formula & space group & functional & remark & energy of formation [eV per atom] \\
\hline
tetragonal PbHg$_{3}$Te$_{4}$ & I$\bar{4}$2m, No. 121 & LDA & - & -0.1 \\
orthorhombic C$_{10}$H$_{4}$F$_{2}$O$_{2}$Se & Pnma, No. 62 & PBEsol+D3(BJ) & doubtful: it includes the strain energy of another functional's geometry & -0.2 \\